DFT results

When a neutral scandium monovacancy (site 1 of 3) in rhombohedral LaO₆Sc₃ in R3, No. 146 (40-atom supercell) is calculated with r2SCAN+D3(BJ), the theoretical maximum bandgap in the neighbourhood of the Fermi energy is 3.593 eV and the theoretical gap between the highest occupied and lowest unoccupied levels is 0.862 eV.
When an arsenic-for-gallium substitution in alpha-Ga₂O₃ (substituted fraction x = 1/16) is calculated with r2SCAN meta-GGA, the theoretical maximum bandgap in the neighbourhood of the Fermi energy is 2.104 eV and the theoretical gap between the highest occupied and lowest unoccupied levels is 2.104 eV. When undoped Ga2O3 (α, corundum, R-3c) is measured, the band gap is 5.1 eV.
When an antimony-for-selenium substitution in tetragonal LiRbSe₂Zn in I4̄m2, No. 119 (substituted fraction x = 1/18) is calculated with DFT (PBEsol) (remark: doubtful), the theoretical maximum bandgap in the neighbourhood of the Fermi energy is 0.836 eV.
We ran AM05 on a neutral K vacancy in KNaS in P4/nmm (24-atom cell) and found that its theoretical maximum bandgap in the neighbourhood of the Fermi energy is 2.701 eV and its theoretical gap between the highest occupied and lowest unoccupied levels is 0.000 eV.
We ran HSE06 hybrid DFT on a zinc-for-boron substitution (site 2 of 5) in rhombohedral Al₂B₅N₇ in R3m, No. 160 (20% Zn doping) (remark: doubtful: the moment doesn't fit the electron count, so bands are partly filled on this k-mesh) and found that its theoretical maximum bandgap in the neighbourhood of the Fermi energy is 1.984 eV, its theoretical gap between the highest occupied and lowest unoccupied levels is 0.000 eV, its total spin moment per cell is 0.611 μ_B and its largest local spin magnetic moment μ_spin is 0.424 μ_B.
We ran DSH on Bi substituting for Se in AlSeI in C2/m (1 in 12) (remark: doubtful) and found that its theoretical maximum bandgap in the neighbourhood of the Fermi energy is 2.044 eV.
We ran r2SCAN meta-GGA on a lithium-for-copper substitution in chalcopyrite AlCuTe₂ (substituted fraction x = 1/8) and found that its theoretical maximum bandgap in the neighbourhood of the Fermi energy is 1.736 eV and its theoretical gap between the highest occupied and lowest unoccupied levels is 1.736 eV. Experimentally, undoped AlCuTe2 (chalcopyrite, I-42d) has a band gap of 2.06 eV (300 K).
We ran AM05 on triclinic GeO₈Si₂Zn₂ in P1̄, No. 2 and found that its theoretical maximum bandgap in the neighbourhood of the Fermi energy is 2.246 eV and its theoretical gap between the highest occupied and lowest unoccupied levels is 2.246 eV.